- gaseous Zr(CF3)Cl3⁻, doublet, anion of: trichloro(trifluoromethyl)zirconium: ωB97X-D3(BJ) Zr partial atomic charge (Hirshfeld) 0.38 e, Hirshfeld charge q(CF₃) -0.44 e, minimum Hirshfeld charge on a single Cl atom -0.33 e, most positive Hirshfeld charge on a single Cl atom -0.31 e, Zr Hirshfeld spin population 0.83, sum of Hirshfeld atomic spin populations over the trifluoromethyl ligand 0.06
- ZnSe (F-43m), Hg on Zn's site at the intrinsic stacking fault on (111), charge 0: DFT (r2SCAN) (remark: not checked against measurements) segregation energy at the site closest to the fault plane (negative = bound) -0.012 eV, change in fault energy per 1% of sites, estimated for a dilute random solid solution 0.0 mJ/m²